Calculated properties

| Compound | Symmetry | Method | Mean atomic volume [Å3/atom] |
|---|---|---|---|
| olivine-type LiInGeO$_{4}$ | - | r²SCAN | 11.7 |
| Zr$_{3}$Zn$_{3}$O | Fd$\bar{3}$m | r2SCAN+rVV10 | 15.6 |
| LiBa$_{2}$AlGe$_{2}$ | Ibam | r2SCAN+rVV10 | 26.6 |
| ordered Ga$_{0.5}$Al$_{0.5}$Te | P$\bar{6}$m2 | r²SCAN | 32.3 |
| Ag$_{2}$CdGeTe$_{2}$Se$_{2}$ | C2 | r2SCAN+rVV10 | 28.5 |
| Sc$_{7}$Al$_{3}$ | Immm | r²SCAN | 21.6 |
| Nb4GaC3 | P63/mmc | r2SCAN+rVV10 | 12.8 |
| VCo$_{7}$ | Fm$\bar{3}$m | r²SCAN | 11.0 |
| Bi$_{2}$CoO$_{6}$ | P321 | r²SCAN | 12.4 |
| Co$_{3}$Sn$_{7}$ | Im$\bar{3}$m | r²SCAN | 19.3 |
| Be2Sn2AsP3 | C2 | r2SCAN+rVV10 | 20.2 |
| Sc$_{2}$CdN | Cmcm | r²SCAN | 16.5 |
| CaCo$_{2}$Si$_{3}$ | I4/mmm | r²SCAN | 15.0 |
| CaPdSi | P2$_{1}$/c | r²SCAN | 19.6 |
| NaNb$_{2}$O$_{4}$ | Imm2 | r²SCAN | 12.9 |
| Y$_{2}$Si | Cmcm | r²SCAN | 26.1 |